DFT results

Task: estimate the PBEsol result for a neutral vacant oxygen site (next to 2 Li, 1 Nb and 1 Ta) in Li₂TaNbO₆ in Pmm2 (40 atoms per supercell) (remark: doubtful: the moment doesn't fit the electron count, so bands are partly filled on this k-mesh).
Answer: total spin magnetic moment of the cell 1.114 μB and highest spin moment of any atom 0.145 μB

Q: What does r2SCAN give for a substitutional thallium impurity at the cadmium site (site 2 of 4) in ordered CdS₀.₇₅Te₀.₂₅ in Pm (1-in-16 replacement)?
A: The total spin magnetic moment of the cell is 0.926 μB and the highest spin moment of any atom is 0.187 μB.

Task: estimate the PBEsol result for Se substituting for N in CuBC4N4 in P-43m (1 in 16).
Answer: total spin magnetic moment of the cell 1 μB and highest spin moment of any atom 0.323 μB

Task: estimate the optB88-vdW result for a substitutional phosphorus impurity at the sulfur site (site 2 of 5) in a sheet of ZrSn₄S₁₀ (1-in-20 replacement).
Answer: total spin magnetic moment of the cell 1 μB and highest spin moment of any atom 0.594 μB

Task: estimate the r²SCAN+rVV10 result for a neutral molybdenum-on-tantalum antisite (site 1 of 2) in ZrTa₂MoS₈ in Pmm2 (24 atoms per supercell) (remark: doubtful).
Answer: total spin magnetic moment of the cell 2.995 μB and highest spin moment of any atom 1.163 μB

Task: estimate the r²SCAN+D3(BJ)-ATM result for a neutral vacant hydrogen site (site 2 of 2) in CsH₄AlO₂F₄ in C2/c (24 atoms per supercell).
Answer: total spin magnetic moment of the cell 1 μB

Task: estimate the PBEsol result for a substitutional zinc impurity at the silicon site in β-trisilicon tetranitride (1-in-12 replacement) (remark: doubtful).
Answer: total spin magnetic moment of the cell 0.173 μB and highest spin moment of any atom 0.031 μB

Q: What does SOGGA give for a substitutional tellurium impurity at the arsenic site in K₄Na₂AsBi in P6̄m2 (1-in-4 replacement) (remark: doubtful)?
A: The total spin magnetic moment of the cell is 0.236 μB and the highest spin moment of any atom is 0.007 μB.

Q: What does LDA give for Pb substituting for Tl (6-fold site) in Tl2MoO4 in C2 (1 in 8) (remark: doubtful: the moment doesn't fit the electron count, so bands are partly filled on this k-mesh)?
A: The total spin magnetic moment of the cell is 0.560 μB and the highest spin moment of any atom is 0.188 μB.

Q: What does r²SCAN+rVV10 give for a neutral molybdenum-on-chlorine antisite (site 3 of 3) in MoS₂Cl₃ in P2₁/c (24 atoms per supercell) (remark: doubtful)?
A: The total spin magnetic moment of the cell is 0.333 μB and the highest spin moment of any atom is 0.958 μB.

Task: estimate the rMS-RPBEl result for a substitutional antimony impurity at the sulfur site (next to 1 Hf and 2 Zr) in HfZr₃S₄Se₄ in P3 (1-in-12 replacement) (remark: doubtful: the moment doesn't fit the electron count, so bands are partly filled on this k-mesh).
Answer: total spin magnetic moment of the cell 0.745 μB and highest spin moment of any atom 0.130 μB

Task: estimate the PBEsol result for a substitutional yttrium impurity at the neodymium site in C15 NdPt₂ (1-in-8 replacement).
Answer: total spin magnetic moment of the cell 23 μB and highest spin moment of any atom 3.090 μB

Task: estimate the PBEsol result for Ag substituting for Be in zinc-blende BeSe in F-43m (1 in 27) (remark: doubtful).
Answer: total spin magnetic moment of the cell 0.240 μB and highest spin moment of any atom 0.035 μB

Task: estimate the PBEsol result for a neutral vacant chromium site in BaInCrF₆ in P3m1 (54 atoms per supercell) (remark: doubtful: the moment doesn't fit the electron count, so bands are partly filled on this k-mesh).
Answer: total spin magnetic moment of the cell 12.23 μB and highest spin moment of any atom 2.454 μB

Task: estimate the HISS result for a neutral vacant sodium site (site 4 of 5) in Na₈Cu₅O₁₀ in Cm (46 atoms per supercell).
Answer: total spin magnetic moment of the cell 5 μB and highest spin moment of any atom 0.736 μB

Q: What does PBEsol give for a neutral vacant iodine site (next to 2 K, 3 Rb and 1 Tl) in Rb₂KTlI₄ in P2/m (32 atoms per supercell)?
A: The total spin magnetic moment of the cell is 1 μB and the highest spin moment of any atom is 0.189 μB.

Q: What does SOGGA give for a substitutional antimony impurity at the selenium site (site 1 of 2) in Mg₃Se₂Te in Cc (1-in-16 replacement)?
A: The total spin magnetic moment of the cell is 1 μB and the highest spin moment of any atom is 0.239 μB.

Task: estimate the r²SCAN-L result for a neutral Cu interstitial in RbIrPoO6 in P312 (27-atom cell).
Answer: total spin magnetic moment of the cell 5 μB and highest spin moment of any atom 0.895 μB

Task: estimate the optPBE-vdW result for a neutral cobalt-on-titanium antisite (next to 4 Co, 1 Rh and 9 Ti) in Ti₄RhCo in P4/mmm (24 atoms per supercell) (remark: doubtful).
Answer: total spin magnetic moment of the cell 2.295 μB

Q: What does r2SCAN give for a substitutional sulfur impurity at the nitrogen site (site 3 of 7) in ScGa₃Al₃N₇ in Cm (1-in-21 replacement)?
A: The total spin magnetic moment of the cell is 1 μB and the highest spin moment of any atom is 0.089 μB.

Task: estimate the DD-r²SCANH result for a neutral Al-on-Sb antisite in Al4PAsSb2 in Amm2 (48-atom cell).
Answer: total spin magnetic moment of the cell 2 μB and highest spin moment of any atom 0.318 μB

Q: What does PBEsol+SOC give for Mo substituting for Si (site 3 of 3) in 6H-SiC in P63mc (1 in 24) (remark: doubtful: the moment doesn't fit the electron count, so bands are partly filled on this k-mesh)?
A: The total spin magnetic moment of the cell is 0.929 μB, the highest spin moment of any atom is 0.680 μB and the largest orbital moment magnitude on any atom is 0.019 μB.

Task: estimate the r2SCAN result for a neutral vacant sodium site (site 1 of 3) in Na₂MnSiSe₄ in P4̄ (32 atoms per supercell).
Answer: total spin magnetic moment of the cell 1 μB and highest spin moment of any atom 4.449 μB

Q: What does PBEsol+D3(BJ) give for a neutral vacant cadmium site in Mg₂CdZnTe₄ in I4̄2m (32 atoms per supercell) (remark: doubtful: the moment doesn't fit the electron count, so bands are partly filled on this k-mesh)?
A: The total spin magnetic moment of the cell is 1.498 μB and the highest spin moment of any atom is 0.354 μB.